Simulation summary

iron indium gallium fluoride FeInGaF$_6$ (C2, No. 5) by r2SCAN+U and HSE06 → electronic contribution to the dielectric constant 2.45, ionic dielectric constant 11.3, refraction index 1.57, optical birefringence 0.006, reflectance in the transparent region below the gap 0.049, clamped-ion polarisability 11.4 Å³ per formula unit
strontium gold sulfide SrAu$_2$S$_2$ (I4$_1$/amd, No. 141) by r2SCAN and r2SCAN+rVV10 → electronic contribution to the dielectric constant 6.45, ionic dielectric constant 5.92, refraction index 2.54, optical birefringence 0.021, reflectance in the transparent region below the gap 0.189, clamped-ion polarisability 18.3 Å³ per formula unit
NaIO3 (Pnma) by HSE06 → electronic contribution to the dielectric constant 3.07, refraction index 1.75, optical birefringence 0.159, reflectance in the transparent region below the gap 0.075, clamped-ion polarisability 7.20 Å³ per formula unit; vs observed: refractive index 1.74 (orthorhombic, at 589 nm, greatest principal value)
NaMnP (P4/nmm) by r2SCAN and HSE06 → electronic contribution to the dielectric constant 7.29, ionic dielectric constant 4.22, refraction index 2.70, optical birefringence 0.447, reflectance in the transparent region below the gap 0.211, clamped-ion polarisability 9.07 Å³ per formula unit